Computed values

Compound & Case & Functional & Remark & Segregation energy at the most favorable segregation site, referenced to the lowest-energy bulk Ir site (negative means segregation is favorable) [eV] \\
\hline
H at the Σ9 (114)[1-10] symmetric tilt grain boundary in fcc Ir & 0.8 solute atoms per nm² & RPBE & the same calculation in r2SCAN missed its lab check; a lower structure may exist & -0.71 \\